When the surface reaction Ir(CH2CHCH2)2(ads) + O(ads) → Ir(CH2CHCH2)(CH2CCH2)(ads) + OH(ads) on Ir(111) is calculated with harmonic transition-state theory on RPBE//rev-vdW-DF2, the log10 of the forward rate coefficient in s⁻¹ per surface site at 200 °C, for unit coverages of the reactants is 1.0, the log10 of the forward rate coefficient in s⁻¹ per surface site at 300 °C, for unit coverages of the reactants is 3.1, the log10 of the forward rate coefficient in s⁻¹ per surface site at 400 °C, for unit coverages of the reactants is 4.6 and the 300 °C reverse rate constant per site at unit coverages, log10(k/s⁻¹) is 2.4.
When the reaction Rh(acac)(CO)* → Rh(acac)* + CO* on Rh(100) (acac: acetylacetonate) is calculated with harmonic transition-state theory on RPBE//rev-vdW-DF2, the log10 of the forward rate constant in s⁻¹ at 200 °C is 7.8, the log10 of the forward rate constant in s⁻¹ at 300 °C is 8.7, the log10 of the forward rate constant in s⁻¹ at 400 °C is 9.4 and the 300 °C reverse rate constant per site at unit coverages, log10(k/s⁻¹) is 9.8.